Formula & System & Functional & Remark & Result \\
\hline
the first transition state in the aqueous cleavage of the Ti-N bond of Ti(OH)3-NHTi(OH)3 (a cluster model of the oxidised surface of a nitride of Ti) by HCl & 3 further explicit waters, etchant at 1 mol/L, its parts already together, a path on which the metal first binds the new group; at this point: Ti-Cl forms & B3LYP-D4/C-PCM & - & distance between the central Ti and the leaving N 2.146 angstrom; magnitude of the imaginary vibrational frequency 133 cm-1; titanium–chlorine separation along the forming bond 2.983 angstrom; attack angle relative to the bond to the leaving group 83 ° \\
pristine (100) surface of TiN & reaction AlMe2(OiPr) → C5H12AlO* + H* (by C-H scission, on the surface's metal atoms; AlMe2(OiPr) = isopropoxodimethylaluminium), lateral cell area 1.16 nm², under 10 Pa of gas & transition-state theory on r2SCAN+rVV10 & this method missed its lab check on sticking probabilities & Arrhenius E_a of the reaction from the adsorbed state at 250 °C 1.81 eV; log₁₀ of the Arrhenius prefactor for the surface reaction starting from the adsorbed state, in s⁻¹, at 250 °C 12.6; lg(k/s⁻¹) for the reaction starting from the adsorbed state, 250 °C -4.8; log10 k_r (reverse reaction, k_r in s⁻¹) at 250 °C 4.6; log10 of the reactive sticking coefficient at 250 °C 0.0 \\